Simulation summary

NaScBi2As2 (No. 6) (keeping the NaScBi2Sb2 lattice) was studied in PBE, where its average nearest-neighbor distance equals 3.055 angstrom and its mean radius of the first coordination shell around the arsenic site equals 3.319 angstrom. Cu2InScO4 (No. 164) (keeping the Cu2InAlO4 lattice) was studied in r2SCAN, where its average nearest-neighbor distance equals 1.864 angstrom and its mean bond length between the Sc site and its 6 nearest neighbours equals 2.054 angstrom. Ba4Ti3O10 (No. 64) (+2.4% strain along the [010] axis, no transverse cell relaxation) was studied in PBEsol, where its average nearest-neighbor distance equals 2.127 angstrom, its shortest center-to-vertex distance in the Ba coordination polyhedron equals 2.711 angstrom and its longest Ba–X distance (X = first-shell neighbor) equals 2.975 angstrom. thiogallate-type cadmium thioaluminate (+2% (110) biaxial strain, out-of-plane dimension fixed) was studied in PBEsol, where its average nearest-neighbor distance equals 2.312 angstrom, its shortest center-to-vertex distance in the Al coordination polyhedron equals 2.274 angstrom and its longest Al–X distance (X = first-shell neighbor) equals 2.284 angstrom.